DFT results

Calculations on CO2 (space group P6222) with HSE06@PBE yield a computed band gap of 8.64 eV.
With HSE06@PBE, we obtain for CaNa2OF2 (space group P4/mmm) (-1% biaxial strain in the (001) plane) a computed band gap of 3.83 eV.
Measurements on unstrained MgSiO3 (enstatite, Pbca) find a band gap of 8.8 eV (300 K, normal-incidence specular reflectance). Calculations on LiNbO3-type MgSiO3 (+2.4% biaxial strain in the (0001) plane) with PBE0@PBE yield a computed band gap of 7.11 eV.
In the lab, Ag2O (Pn-3m) shows a band gap of 1.2 eV. With revTPSS, we obtain for cubic Ag2O a computed band gap of 0.00 eV.
As measured, HfSiO4 (amorphous) has a band gap of 6.0 eV. Calculations on HfSiO4 (space group Cmmm) with HSE06@PBE yield a computed band gap of 3.82 eV.
With GGA-PBEsol, we obtain for LiNbO2 (lithium niobium oxide) (space group P-3m1) a computed band gap of 0.00 eV.
With r²SCAN, we obtain for Mg3Al2N4 (magnesium aluminum nitride) (space group C2/c) (-1.2% uniaxial strain along [100]) a computed band gap of 3.49 eV.
With GGA-PBEsol, we obtain for Sn3SeTe2 (space group C2/m) (-0.8% uniaxial strain along [010]) a computed band gap of 0.00 eV.
Calculations on MgZrTiO5 (magnesium zirconium titanium oxide) (space group Amm2) with HSE yield a computed band gap of 4.74 eV.
Calculations on a 2D slab of GaAl2In3Se4Te2 with PBE+D4 yield a computed band gap of 1.55 eV.
Calculations on ordered GeS0.125Se0.875 (space group Pm) (-1.2% uniaxial strain along [010]) with HSE06@PBE yield a computed band gap of 1.23 eV.
Calculations on ordered Ge0.5Sn0.5C (space group R3m) (+2.4% uniaxial strain along [0001]) with r²SCAN yield a computed band gap of 0.00 eV.
With r²SCAN, we obtain for cubic CsGeBr3 (space group Pm-3m) a computed band gap of 0.70 eV.
With HSE06@PBE, we obtain for AlGa2BN4 (space group Pm) a computed band gap of 4.27 eV.
Calculations on TiHf2O6 (titanium hafnium oxide) (space group C222) (+3.6% shear strain between [100] and [010]) with GGA-PBE yield a computed band gap of 4.23 eV.
With GGA-PBE, we obtain for a sheet of HfSn3S8 a computed band gap of 0.83 eV.
Calculations on ScNiZn (space group Cmcm) with GGA-PBEsol yield a computed band gap of 0.00 eV.
With GGA-PBEsol, we obtain for BaPbHf2O6 (barium lead hafnium oxide) (space group P4/mmm) (+2.25% biaxial strain in the (110) plane) a computed band gap of 3.17 eV.
Calculations on ordered Mg0.5Zn0.5Te (space group P3m1) with HSE06@PBE yield a computed band gap of 2.14 eV.
Calculations on Li8SiO6 (space group P63cm) (+3% shear strain between [11-20] and [1-100]) with HSE06@PBE yield a computed band gap of 6.31 eV.
With HSE, we obtain for SnSr6GeO2 (space group Imm2) a computed band gap of 0.38 eV.
Calculations on Zr3Ge3N8 (space group C2) (-0.5% biaxial strain in the (100) plane) with B3LYP yield a computed band gap of 3.15 eV.
Calculations on H2ZnSO5 (space group P-1) (-2.4% biaxial strain in the (100) plane) with GGA-PBEsol yield a computed band gap of 4.59 eV.
When unstrained SiO2 (quartz, P3121) is measured, the band gap is 9.0 eV (approximate). Calculations on SiO2 (space group Cc) (-1.2% uniaxial strain along [010]) with HSE06@PBE yield a computed band gap of 7.56 eV.
With r2SCAN0, we obtain for Y3InN4 (yttrium indium nitride) (space group R-3m) (-2.4% uniaxial strain along [0001], other dimensions held) a computed band gap of 2.85 eV.
With BLYP, we obtain for intermetallic PdNiPb (space group P4/nmm) (on the lattice of PdNiGe) a computed band gap of 0.00 eV.
Calculations on CuO (copper oxide) (space group P63/mmc) with GGA-PBEsol yield a computed band gap of 0.00 eV.
With GGA-PBEsol, we obtain for intermetallic Ti6ZnSn (space group P-6m2) (-1% biaxial strain in the (11-20) plane) a computed band gap of 0.00 eV.
With r²SCAN, we obtain for Zr3N2O3 (space group Cmc21) (-1.5% biaxial strain in the (001) plane) a computed band gap of 3.27 eV.
Calculations on CdSnO2 (cadmium tin oxide) (space group P4mm) (at 3 GPa) with HSE06@PBE (remark: doubtful: the step to a band edge, which was taken from another method's bands, may not hold here) yield a computed band gap of 0.86 eV.
Calculations on Mg2PBr (space group P3m1) with HSE yield a computed band gap of 2.63 eV.
With HSEsol, we obtain for In2NAs (space group P-4m2) (at 4 GPa) a computed band gap of 0.00 eV.